DFT results

DFT-r2SCAN gives tetragonal CaO2PbS [P4mm] (on the lattice of CaSnO2S) an average nearest-neighbor distance of 2.225 Å and a mean Pb-site bond distance (CN = 4) of 2.130 Å.
DFT-r2SCAN gives monoclinic Au9NiPt2 [C2/m] (+3% biaxial strain in the (001) plane, other dimensions held) an average nearest-neighbor distance of 2.833 Å, a minimum first-shell distance around Ni of 2.783 Å and a longest Ni bond length in the first coordination shell of 2.952 Å.
DFT-r2SCAN predicts that rhombohedral AlBN2 [R3m] (+1.5% shear strain between [1-100] and [0001]) has an average nearest-neighbor distance of 1.651 Å, a minimum first-shell distance around N of 1.519 Å and a longest N bond length in the first coordination shell of 1.875 Å.
r2SCAN+D3(BJ) predicts that monoclinic Te4TiZr [P2/m] (+2.4% biaxial strain in the (100) plane, other dimensions held) has an average nearest-neighbor distance of 2.825 Å, a minimum first-shell distance around Te of 2.808 Å and a longest Te bond length in the first coordination shell of 2.902 Å.
DFT-r2SCAN gives TaPO5 [P4/nmm] (on the lattice of TaSbO5) an average nearest-neighbor distance of 1.646 Å and a mean P-site bond distance (CN = 4) of 1.568 Å.
DFT-r2SCAN gives cubic Nb3W [Pm-3n] (+1.12% shear strain between [001] and [110]) an average nearest-neighbor distance of 2.683 Å, a minimum first-shell distance around Nb of 2.609 Å and a longest Nb bond length in the first coordination shell of 3.208 Å.
DFT-PBEsol predicts that Sc5FeSe6 [P-31m] (on the lattice of Sc5FeTe6) has an average nearest-neighbor distance of 2.870 Å and a mean Se-site bond distance (CN = 6) of 2.881 Å.
rev-vdW-DF2 predicts that hexagonal AsClTe [P6_3mc] (on the lattice of AsSeCl) has an average nearest-neighbor distance of 2.740 Å and a mean Te-site bond distance (CN = 3) of 2.725 Å.
DFT-r2SCAN predicts that orthorhombic MgO3Sn2 [Pmm2] (on the lattice of MgZn2O3) has an average nearest-neighbor distance of 1.929 Å and a mean Sn-site bond distance (CN = 4) of 2.143 Å.
DFT-r2SCAN predicts that orthorhombic C2SiZr [Pmn2_1] (on the lattice of TiSiC2) has an average nearest-neighbor distance of 1.889 Å and a mean Zr-site bond distance (CN = 4) of 2.122 Å.
DFT-r2SCAN gives Hf2TiC3 [I4/mmm] (on the lattice of Ta2TiC3) an average nearest-neighbor distance of 2.172 Å and a mean Hf-site bond distance (CN = 6) of 2.223 Å.
DFT-r2SCAN gives TaSi [Pnma] (+1% uniaxial strain along [001], other dimensions held) an average nearest-neighbor distance of 2.508 Å, a minimum first-shell distance around Ta of 2.596 Å and a longest Ta bond length in the first coordination shell of 2.697 Å.
DFT-r2SCAN predicts that monoclinic As2LuNaO7 [C2] (on the lattice of NaScAs2O7) has an average nearest-neighbor distance of 1.760 Å and a mean Lu-site bond distance (CN = 6) of 2.164 Å.
DFT-r2SCAN gives tetragonal Ir2RhTa [P4/mmm] (on the lattice of TaRhNi2) an average nearest-neighbor distance of 2.614 Å and a mean Ir-site bond distance (CN = 12) of 2.633 Å.
DFT-r2SCAN gives trigonal strontium metatantalate [P-31m] (on the lattice of BaTa2O6) an average nearest-neighbor distance of 2.079 Å and a mean Sr-site bond distance (CN = 6) of 2.683 Å.
DFT-r2SCAN predicts that tetragonal Si2Sn [I4_1/amd] (-2.25% biaxial strain in the (001) plane, other dimensions held) has an average nearest-neighbor distance of 2.426 Å, a minimum first-shell distance around Si of 2.368 Å and a longest Si bond length in the first coordination shell of 2.542 Å.
DFT-r2SCAN predicts that hexagonal Li2Ti [P6/mmm] (on the lattice of TiAg2) has an average nearest-neighbor distance of 2.694 Å and a mean Li-site bond distance (CN = 11) of 2.867 Å.
DFT-r2SCAN predicts that cubic HfPtRuSc [F-43m] (on the lattice of ScHfRuCo) has an average nearest-neighbor distance of 2.743 Å and a mean Pt-site bond distance (CN = 8) of 2.743 Å.
DFT-r2SCAN gives tetragonal CaCl8SrZn2 [I-4] (+5.4% shear strain between [001] and [110]) an average nearest-neighbor distance of 2.385 Å, a minimum first-shell distance around Ca of 2.835 Å and a longest Ca bond length in the first coordination shell of 3.113 Å.
DFT-r2SCAN gives CsCl-type ruthenium monoaluminide (-3.6% uniaxial strain along [001], other dimensions held) an average nearest-neighbor distance of 2.552 Å, a minimum first-shell distance around Ru of 2.552 Å and a longest Ru bond length in the first coordination shell of 2.552 Å.
DFT-HSE06 gives Al2PAsO8 [Cmmm] (+2.4% shear strain between [001] and [100]) an average nearest-neighbor distance of 1.743 Å, a minimum first-shell distance around P of 1.686 Å and a longest P bond length in the first coordination shell of 1.734 Å.
DFT-r2SCAN predicts that PdAgN2 [R-3m] (on the lattice of PdAgO2) has an average nearest-neighbor distance of 2.088 Å and a mean N-site bond distance (CN = 4) of 2.092 Å.
DFT-r2SCAN predicts that tetragonal yttrium oxide fluoride [P4/nmm] (+4.5% shear strain between [110] and [001]) has an average nearest-neighbor distance of 2.296 Å, a minimum first-shell distance around O of 2.229 Å and a longest O bond length in the first coordination shell of 2.241 Å.
DFT-r2SCAN predicts that hexagonal CoHfP [P-62m] (on the lattice of NbCoP) has an average nearest-neighbor distance of 2.380 Å and a mean Hf-site bond distance (CN = 15) of 2.811 Å.
DFT-r2SCAN gives orthorhombic Ba4SeTe3 [Pmmm] (-2.4% biaxial strain in the (001) plane, other dimensions held) an average nearest-neighbor distance of 3.384 Å, a minimum first-shell distance around Te of 3.404 Å and a longest Te bond length in the first coordination shell of 3.530 Å.
DFT-r2SCAN gives trigonal HgMn3SeTe3 [P3m1] (on the lattice of HgZn3SeTe3) an average nearest-neighbor distance of 2.618 Å and a mean Mn-site bond distance (CN = 4) of 2.628 Å.
DFT-r2SCAN predicts that Li2BaTiO4 [I-42m] (+1.5% uniaxial strain along [001], other dimensions held) has an average nearest-neighbor distance of 1.998 Å, a minimum first-shell distance around O of 1.828 Å and a longest O bond length in the first coordination shell of 1.828 Å.
DFT-r2SCAN predicts that cubic beryllium monoxide [F-43m] (+3% biaxial strain in the (001) plane, other dimensions held) has an average nearest-neighbor distance of 1.679 Å, a minimum first-shell distance around Be of 1.679 Å and a longest Be bond length in the first coordination shell of 1.679 Å.
DFT-r2SCAN predicts that stannite Cu2ZnSiTe4 [I-42m] (+2.4% biaxial strain in the (100) plane, other dimensions held) has an average nearest-neighbor distance of 2.609 Å, a minimum first-shell distance around Te of 2.592 Å and a longest Te bond length in the first coordination shell of 2.718 Å.
DFT-r2SCAN gives beta-ZrSi [Cmcm] (+2.4% uniaxial strain along [010], other dimensions held) an average nearest-neighbor distance of 2.604 Å, a minimum first-shell distance around Zr of 2.750 Å and a longest Zr bond length in the first coordination shell of 2.956 Å.
DFT-r2SCAN predicts that orthorhombic Cr2Ir [Cmcm] (+2.25% shear strain between [100] and [010]) has an average nearest-neighbor distance of 2.535 Å, a minimum first-shell distance around Cr of 2.482 Å and a longest Cr bond length in the first coordination shell of 2.778 Å.
DFT-r2SCAN predicts that Cd3GeN [Pm-3m] (on the lattice of Mg3GeN) has an average nearest-neighbor distance of 2.294 Å and a mean Cd-site bond distance (CN = 2) of 2.118 Å.